{"compound": "zinc-blende GaAs", "space_group": "F-43m", "system": "B on Ga's site next to a vacancy of Ga, charge -3, Cs symmetry", "method": "PBEsol at r2SCAN's lattice", "mean bond length d_B–As from the defect B to its 4 nearest As atoms (64-atom host supercell, 1×1×1 k-mesh) [Å]": 2.165}